a regular near-interface Ge-Ge bond in a nitrided-GeO2/Ge(001) stack (1.1 Å into the Ge from interface 2, total charge 0, reaction: among the atoms of Ge-Ge + NH3, a step that breaks Ge-N, Ge-Ge and N-H and forms Ge-H, Ge-H, Ge-O and Ge-N) was studied in HISS + transition-state theory with a kT/h prefactor (remark: one path at one site in one model; a more direct path may be much lower; an end point may not be fully relaxed; more than one step, with one saddle converged; not checked against measurements), where its log10 of the reverse-reaction rate per second with zero-point vibrational energy correction, 125 °C equals -0.3 and its log10 of the reverse-reaction rate per second with zero-point vibrational energy correction, 400 °C equals 5.3.
a dangling bond of As3≡Ga• type near the GaAs(110)/HfO2 interface (1.0 Å into the GaAs from interface 2, the lower (110) face of GaAs against HfO2, total charge 0, reaction: Ga• + NH3 → Ga-NH2 + H) was studied in LC-ωPBE + transition-state theory with a kT/h prefactor (remark: one path at one site in one model; the released atom ends up bonded, not free; not checked against measurements), where its log10 of the reverse-reaction rate per second with zero-point vibrational energy correction, 125 °C equals -1.4 and its log10 of the reverse-reaction rate per second with zero-point vibrational energy correction, 400 °C equals 4.7.
Within HISS + transition-state theory with a kT/h prefactor, an O vacancy near the interface of SiO2 on Si-strained Si0.5Ge0.5(001) (5.7 Å into the amorphous SiO2 from interface 1, total charge 0, reaction: Si-Si + H2 → Si-H + H-Si) (remark: one path at one site in one model; not checked against measurements) is found to have a log10 of the reverse-reaction rate per second with zero-point vibrational energy correction, 125 °C of -36.4 and a log10 of the reverse-reaction rate per second with zero-point vibrational energy correction, 400 °C of -16.0.
Within RPBE + transition-state theory with a kT/h prefactor, a regular Si-O bond near the interface of SiO2 on Si(001) (0.7 Å into the amorphous SiO2 from interface 1, total charge 0, reaction: among the atoms of Si-O + HF, a step that breaks F-H and forms Si-F and O-H) (remark: one path at one site in one model; a more direct path may be much lower; not checked against measurements) is found to have a log10 of the reverse-reaction rate per second with zero-point vibrational energy correction, 125 °C of 9.0 and a log10 of the reverse-reaction rate per second with zero-point vibrational energy correction, 400 °C of 10.8.
Within HISS + transition-state theory with a kT/h prefactor, a regular bond between Al and O near the interface of amorphous Al2O3 on monolayer WSe2 (1.8 Å into the amorphous Al2O3 from interface 1, total charge 0, reaction: among the atoms of Al-O + H2, a step that breaks Al-O and H-H and forms Al-H, Al-O and O-H) (remark: one path at one site in one model; a more direct path may be much lower; an end point may not be fully relaxed; the path dips below its end; not checked against measurements) is found to have a log10 of the reverse-reaction rate per second with zero-point vibrational energy correction, 125 °C of 2.2 and a log10 of the reverse-reaction rate per second with zero-point vibrational energy correction, 400 °C of 6.8.
Within HISS + transition-state theory with a kT/h prefactor, a Ga dangling bond (backed by three As) near the interface of Al2O3 on In0.5Ga0.5As(110) (1.2 Å into the In0.5Ga0.5As from interface 1, the upper (110) face of In0.5Ga0.5As against Al2O3, total charge +1, reaction: Ga-H + H on an anion → bare Ga + H2) (remark: one path at one site in one model; an end point may not be fully relaxed; the products have a lower arrangement; not checked against measurements) is found to have a log10 of the reverse-reaction rate per second with zero-point vibrational energy correction, 125 °C of 9.2 and a log10 of the reverse-reaction rate per second with zero-point vibrational energy correction, 400 °C of 11.0.
a near-interface Si dangling bond with three C back-bonds at SiO2/4H-SiC(1-100) (0.2 Å into the 4H-SiC from interface 1, total charge 0, reaction: Si• + HF → Si-F + H) was studied in LC-ωPBE + transition-state theory with a kT/h prefactor (remark: one path at one site in one model; the released atom ends up bonded, not free; a higher saddle may be missing; the products have a lower arrangement; not checked against measurements), where its log10 of the reverse-reaction rate per second with zero-point vibrational energy correction, 125 °C equals 2.7 and its log10 of the reverse-reaction rate per second with zero-point vibrational energy correction, 400 °C equals 7.1.
a dangling bond on a Si atom bound to one other Si and two O atoms in the vicinity of the SiO2 interface on (110) Si0.75Ge0.25 pseudomorphic to Si (1.4 Å into the amorphous SiO2 from interface 1, total charge 0, reaction: Si• + NH3 → Si-NH2 + H) was studied in r²SCAN + transition-state theory with a kT/h prefactor (remark: one path at one site in one model; the bonds that change differ from those named; the released atom ends up bonded, not free; only one step of a longer route, starting from an intermediate; not checked against measurements), where its log10 of the reverse-reaction rate per second with zero-point vibrational energy correction, 125 °C equals 6.1 and its log10 of the reverse-reaction rate per second with zero-point vibrational energy correction, 400 °C equals 9.1.